DFT results

r2SCAN gives Pb substituting for Sn in SrSn2 (P-3m1) (1 in 18) a substitution energy of 0.1 eV.
HSE06 gives a Cd$_\text{In}$ center in InRuBa$_{2}$O$_{6}$ (Fm$\bar{3}$m) (1 out of 4) (remark: not the ground state; doubtful: it includes the strain energy of another functional's geometry) a substitution energy of 3.1 eV.